The F-Re pair (F_{S}–Re_{Mo}) in molybdenite (MoS₂) in P6₃/mmc (2H stacking, cell parameters taken from experiment, defect charge 0) was studied in DFT-r2SCAN (remark: such values missed their lab check, which had only other elements), where its initial-state S 2p binding-energy shift from the perfect crystal (mean over 2 atoms 4.0 Å from the defect's centre) equals 0.03 eV, its initial-state Mo 3d binding-energy shift from the perfect crystal (mean over 2 atoms 4.2 Å from the defect's centre) equals -0.05 eV and its initial-state S 2p binding-energy shift from the perfect crystal (mean over 2 atoms 4.4 Å from the defect's centre) equals 0.10 eV.